Calculated properties

According to r2SCAN, rhombohedral RuPt2Al4 (No. 166) has a mean Bader charge (Ru) of -1.65 e, a mean Bader charge (Pt) of -3.35 e and a mean Bader charge (Al) of 2.09 e.
According to r2SCAN, monoclinic Li4CdSn2S7 (No. 9) has an electrons per atom (filled shells, Cd 4d) of 10, a band centre from the valence band top (filled shells, Cd 4d) of -7.24 eV, an electrons per atom (filled shells, Sn 5s) of 1.2, a band centre from the valence band top (filled shells, Sn 5s) of -7.76 eV, an electrons per atom (filled shells, Sn 5p) of 2.0 and an electrons per atom (filled shells, S 3p) of 4.9.
According to r2SCAN, monoclinic BaF3 (No. 11) has an energy above hull of 6 meV/atom, a cohesive energy of 4.31 eV/atom and a density of 5.23 g/cm³.
At the r²SCAN+U level, LaBi3Mn4O12 (Pm) shows a hole mass (at 9° from [101]) of 1.4 m_e, a hole mass (at 14° from [10−1]) of 2.8 m_e and a hole mass (along b) of 2.9 m_e.
According to r2SCAN, monoclinic CaLaRu2Si4 (No. 6) has a bulk modulus of 120 GPa.
At the r2SCAN level, orthorhombic Zr3Pd2Zn9 (No. 71) shows a states at the Fermi level of 0.35 per eV per atom.
At the r²SCAN+rVV10 level, triclinic C16H12MnN2O4 (No. 2) shows a quadrupole coupling size (Mn) of 12.4 MHz and a highest NQR line (Mn) of 3.37 MHz.
According to r2SCAN, cubic MnRu (No. 221) has a log moment slope with log volume of 1.05 and a hydrostatic bulk modulus of 206 GPa.